Calculated properties

According to DFT (PBEsol), RbC2O2 (C2/m) has a wavenumber of the lowest-lying optical phonon at the Brillouin zone centre (negative if imaginary) of 63.98 cm-1, a one-third of the trace of the high-frequency dielectric tensor of 2.664 and a static refractive index n(0) averaged over directions of 1.632. At the r2SCAN meta-GGA level, BaSr₂Mg₂O₅ (C2/m) shows a formation energy of -2.68 eV per atom. According to DFT (PBEsol), Fr₂NaBiH₂F₄ (I4/mmm) has an elastic stiffness coefficient c13 of 17.26 GPa, an elastic stiffness coefficient c33 of 39.89 GPa, an elastic stiffness coefficient c44 of 15.30 GPa, a ν_H of 0.263, a longitudinal wave speed c_L in a polycrystal of 2.781 km/s and a transverse elastic wave velocity in the polycrystal of 1.576 km/s. At the HSE06 hybrid DFT level, C54 titanium digermanide (+1% biaxial strain in the (001) plane) shows a density of states N(E) averaged over approximately E_F ± 0.2 eV of 0.268 states/eV per atom, a strain energy E_s of 1.742 meV per atom and a mean in-plane normal stress in the tension-positive convention of 1.955 GPa.